Simulation summary

ωB97M-V/SMD//B3LYP-D4 with 12 explicit outer waters run on [Al(C5HF6O2)(H2O)4]²⁺(aq), octahedral, singlet, ligand bound by 2 carbonyl O; ligand, in any protonation state: hexafluoroacetylacetonate finished: sum of IAO charges on the outer-shell water molecules = 0.75 e
ωB97M-V/SMD//B3LYP-D4 with 12 explicit outer waters run on aqueous [Cd(NO3)(OH)(H2O)4], octahedral, singlet, ligand bound by 1 O; ligand, in any protonation state: nitrate (remark: a species may have a lower form) finished: sum of IAO charges on the outer-shell water molecules = 0.01 e